First-principles data

Formula; Case; Functional; Remark; Reactive adsorption energy from the gas (negative if exothermic) [eV]
SiHCl3 adsorbed on the hydroxylated (10-10) surface of wurtzite ZnO carrying 3.0 terminal OH, 3.0 bridging OH and 3.0 H2O per nm²; coverage 0.75 per nm², reacted: split into SiOH2Cl2 (with OH from the surface, unbound) and Cl (on Zn), 1 Si-Cl bond opened; ωB97M-V//r²SCAN+rVV10; "not checked against measurements; other products may be lower"; -1.71